With HSE06-D3(BJ)//r2SCAN+rVV10, we obtain for the reaction SnH4(g) → SnH3* + H* (dissociative adsorption) at two neighbouring rebonded atoms at a step's foot (bare Si and bare Si) on otherwise H-terminated Si(001)-(2×1) with rebonded SB steps (4.73 nm² supercell) (remark: not checked against measurements) an E(product) − E(separated reactants) of -2.95 eV.
With rev-vdW-DF2//r2SCAN+rVV10, we obtain for the reaction Ru(acac)2(CO)2 → Ru(acac)2(CO)* + CO (Ru(acac)2(CO)2 = bis(acetylacetonato)dicarbonylruthenium) at a full inhibitor layer of (dimethylamino)trimethylsilane (bound by SiMe3(NMe2) + H* → SiC3H9* + C2H7N; 2.8 per nm²), less one molecule per cell, on a-SiO2 with a surface OH coverage of 4.1 per nm² (surface cell area 1.45 nm²) (remark: not checked against measurements; one patch of a glass that a learned potential made; the slab has a lower form) a reaction energy to the adsorbed products, relative to the separated reactants of 1.09 eV and an overall reaction energy, separated reactants to separated products of 1.22 eV.
With rev-vdW-DF2, we obtain for the reaction SiHF3* → SiHF2* + F* on W(110) (remark: not checked against measurements) a reaction energy for separately adsorbed reactants and products of -1.24 eV.
With optB88-vdW//rev-vdW-DF2, we obtain for the reaction Ta((CH3)3CN)(N(CH3)2)3* → Ta((CH3)3CN)(N(CH3)2)2* + N(CH3)2* on Al-terminated Al3Ta(110) (remark: this method puts whole depositions too far uphill) a reaction energy for separately adsorbed reactants and products of -0.63 eV.
Calculations on the etch step *Ir + *Cl → IrCl(g) (the Ir is an adatom, and takes Cl from the terrace) on Ir(111) with 1.0×10¹⁴ cm⁻² Cl adsorbed on the terrace (1.02 nm² supercell) with r2SCAN+rVV10 (remark: not checked against measurements; the open-shell product is less sure) yield a net reaction energy after product desorption of 4.88 eV, a ΔE_des of the gaseous product of 5.26 eV and a product desorption energy, starting from its lowest-energy adsorption mode found of 5.92 eV.
With r2SCAN+rVV10//rev-vdW-DF2, we obtain for the reaction MoCl5* + B* → MoCl4* + BCl* on Mo(110) (remark: this method puts whole depositions too far uphill) a reaction energy for separately adsorbed reactants and products of -0.46 eV.
With r2SCAN+rVV10, we obtain for the reaction O-H* + Hf(NMe2)4 → O-Hf(NMe2)3* + HNMe2 (Hf(NMe2)4 = tetrakis(dimethylamido)hafnium) at a full inhibitor layer of pyridine (bound by pyridine + H* → C5H6N*; 1.4 per nm²) on amorphous TiO2 with 4.1 OH per nm² (1.46 nm² cell) (remark: not checked against measurements; includes a rearrangement of the surface; one patch of a glass that a learned potential made; the reference layer relaxed to a lower form) a reaction energy to the adsorbed products, relative to the separated reactants of -2.44 eV and an overall reaction energy, separated reactants to separated products of -1.56 eV.
With r2SCAN+rVV10//rev-vdW-DF2, we obtain for the elementary step AlFI* → AlF* + I* at the Al/Ir-terminated (110) surface of IrAl (remark: this method puts whole depositions too far uphill) a reaction energy for separately adsorbed reactants and products of -0.58 eV.
Calculations on the reaction of adsorbed cyclopentadienyl to give adsorbed CHCHCHCHCH on the (111) surface of rhodium with RPBE//rev-vdW-DF2 (remark: not checked against measurements) yield a reaction energy for separately adsorbed reactants and products of 0.47 eV.
With optB88-vdW//rev-vdW-DF2, we obtain for the reaction Al(acac)(CH3)* → Al(acac)* + CH3* on Al/Sc-terminated Al3Sc(111) (acac: acetylacetonate) (remark: this method puts whole depositions too far uphill) a reaction energy for separately adsorbed reactants and products of 0.61 eV.
Calculations on the reaction MoO2Cl2 → MoO2Cl* + Cl* at a full inhibitor layer of acetic acid (bound by AcOH + OH* → C2H3O2* + H2O; 5.7 per nm²) on (0001) surface of wurtzite CoO bearing 5.7 bridging OH groups per square nanometre, representing cobalt native oxide (surface cell area 1.40 nm²) with rev-vdW-DF2//r2SCAN+rVV10 (remark: not checked against measurements; other bonds change too; this method nearly closes the oxide's gap) yield a reaction energy to the adsorbed products, relative to the separated reactants of 0.68 eV.
With optB88-vdW//rev-vdW-DF2, we obtain for the elementary step Ta(NH2)Br* → Ta(HBr)(NH)* on the N termination of ε-TaN(10-11) (remark: this method puts whole depositions too far uphill) a reaction energy for separately adsorbed reactants and products of 2.10 eV.